Simulation summary

PbBi6Te10 in R-3m, #166 was studied in r2SCAN+rVV10, where its crystal density equals 7.66 g/cm³, its energy relative to competing phases equals -1 meV per atom and its E_coh per atom equals 2.85 eV/atom.
SmCu2Sn2 in P4/nmm, #129 was studied in r²SCAN, where its crystal density equals 8.32 g/cm³, its energy relative to competing phases equals 4 meV per atom and its density of states at the Fermi level equals 0.31 per eV per atom.
Ti8Nb2CrSb5 in I422, #97 was studied in GGA-PBEsol, where its crystal density equals 7.21 g/cm³, its energy relative to competing phases equals 29 meV per atom and its density of states at the Fermi level equals 0.71 per eV per atom.
Within r2SCAN+rVV10, KSrTa2O6 in P4/mmm, #123 is found to have a crystal density of 7.58 g/cm³, an energy relative to competing phases of 3 meV per atom, an E_coh per atom of 6.80 eV/atom and a density of states at the Fermi level of 0.17 per eV per atom.
K3BiSe3 in P213 was studied in r2SCAN+rVV10, where its crystal density equals 4.12 g/cm³, its energy relative to competing phases equals -43 meV per atom and its E_coh per atom equals 3.04 eV/atom.
Co15GeB16 in Cm, #8 was studied in r²SCAN, where its crystal density equals 7.57 g/cm³, its energy relative to competing phases equals 110 meV per atom, its E_coh per atom equals 5.59 eV/atom and its density of states at the Fermi level equals 0.29 per eV per atom.
Within r2SCAN+rVV10, Sc6SiS4 in Cmcm is found to have a crystal density of 3.48 g/cm³, an energy relative to competing phases of 19 meV per atom, an E_coh per atom of 5.61 eV/atom and a density of states at the Fermi level of 0.56 per eV per atom.
Within r²SCAN, YAgTeS in P21 is found to have a crystal density of 5.75 g/cm³, an energy relative to competing phases of 93 meV per atom and an E_coh per atom of 4.35 eV/atom.
Cu3Mo2O8(OH)2 in P-1, #2 was studied in r2SCAN+U, where its crystal density equals 4.35 g/cm³ and its energy relative to competing phases equals -9 meV per atom. In experiments on Cu3Mo2O8(OH)2 (lindgrenite, P21/c), the density is 4.26 g/cm³.
Co5O8 in F-43m, #216 was studied in r²SCAN, where its crystal density equals 5.58 g/cm³, its energy relative to competing phases equals 59 meV per atom, its E_coh per atom equals 4.78 eV/atom and its density of states at the Fermi level equals 0.75 per eV per atom.
Y4Ge5Si2 in P2/m, #10 was studied in r²SCAN, where its crystal density equals 5.61 g/cm³, its energy relative to competing phases equals 22 meV per atom, its E_coh per atom equals 4.83 eV/atom and its density of states at the Fermi level equals 0.28 per eV per atom.
AgMnBr4 in P21/c, #14 was studied in r2SCAN+rVV10, where its crystal density equals 5.01 g/cm³, its energy relative to competing phases equals 21 meV per atom and its E_coh per atom equals 2.83 eV/atom.
Hf8CN4 in R-3m, #166 was studied in r²SCAN, where its crystal density equals 13.26 g/cm³, its energy relative to competing phases equals 59 meV per atom, its E_coh per atom equals 7.34 eV/atom and its density of states at the Fermi level equals 0.45 per eV per atom.
Within r²SCAN, Zr3PbC in Pm-3m, #221 is found to have a crystal density of 8.48 g/cm³, an energy relative to competing phases of 176 meV per atom, an E_coh per atom of 6.00 eV/atom and a density of states at the Fermi level of 0.63 per eV per atom.
Within r2SCAN+rVV10, zinc-blende InSb in F-43m is found to have a crystal density of 5.67 g/cm³, an energy relative to competing phases of -183 meV per atom and an E_coh per atom of 2.92 eV/atom. Measurements on InSb (F-43m) find a density of 5774 kg/m³ (zincblende, 300 K) and a cohesive energy of 523 kJ/mol, or 2.71 eV per atom.
Ca26ZnF54 in Fm-3m, #225 was studied in r²SCAN, where its crystal density equals 3.30 g/cm³, its energy relative to competing phases equals 9 meV per atom and its E_coh per atom equals 5.43 eV/atom.
ScTa2O6 in P321, #150 was studied in r²SCAN, where its crystal density equals 8.05 g/cm³, its energy relative to competing phases equals 101 meV per atom, its E_coh per atom equals 7.29 eV/atom and its density of states at the Fermi level equals 0.33 per eV per atom.
Zn3TeS2 in Cmc21 was studied in r²SCAN, where its crystal density equals 4.82 g/cm³, its energy relative to competing phases equals 37 meV per atom and its E_coh per atom equals 2.91 eV/atom.
LiCu2Si in Fm-3m, #225 was studied in r²SCAN, where its crystal density equals 5.81 g/cm³, its energy relative to competing phases equals 10 meV per atom, its E_coh per atom equals 3.72 eV/atom and its density of states at the Fermi level equals 0.22 per eV per atom.
Within r2SCAN+rVV10, SnTe2 in I4/mcm, #140 is found to have a crystal density of 6.55 g/cm³, an energy relative to competing phases of 87 meV per atom, an E_coh per atom of 2.90 eV/atom and a density of states at the Fermi level of 0.07 per eV per atom.
Zr2IrZn in Fm-3m was studied in r²SCAN, where its crystal density equals 10.07 g/cm³, its energy relative to competing phases equals 133 meV per atom, its E_coh per atom equals 5.55 eV/atom and its density of states at the Fermi level equals 0.86 per eV per atom.
RbCu2Sb2 in C2/m, #12 was studied in r2SCAN+rVV10, where its crystal density equals 5.96 g/cm³, its E_coh per atom equals 3.15 eV/atom and its density of states at the Fermi level equals 0.27 per eV per atom.
Within r²SCAN, Ti3SnC in Pm-3m, #221 is found to have a crystal density of 6.00 g/cm³, an energy relative to competing phases of 63 meV per atom, an E_coh per atom of 5.63 eV/atom and a density of states at the Fermi level of 0.73 per eV per atom.
Within rev-vdW-DF2, SrCu in P63/mmc, #194 is found to have a crystal density of 4.11 g/cm³, an energy relative to competing phases of -23 meV per atom and a density of states at the Fermi level of 0.54 per eV per atom.